Calculated properties

* α-cristobalite SiO2(101) with 4.9 single silanols per nm², reaction O-Sb(OEt)2* + H2O + H2O → O-Sb(OH)(OEt)* + EtOH + H2O (co-reactant's ligand exchange; following O-H* + Sb(OEt)3 → O-Sb(OEt)2* + EtOH; the grafted Sb is bonded to one O of the surface), 1.63 nm² cell: transition-state theory on HSE06-D3(BJ)//r²SCAN+rVV10 (remark: r2SCAN+rVV10 missed its lab check on barriers; the products lie above the transition state) log10 of the surface reaction rate constant in s⁻¹, starting from the adsorbed state, at 100 °C 1.0, log10 of the surface reaction rate constant in s⁻¹, starting from the adsorbed state, at 200 °C 3.2, log10 of the surface reaction rate constant in s⁻¹, starting from the adsorbed state, at 300 °C 4.7, log10 of the surface reaction rate constant in s⁻¹, starting from the adsorbed state, at 400 °C 5.7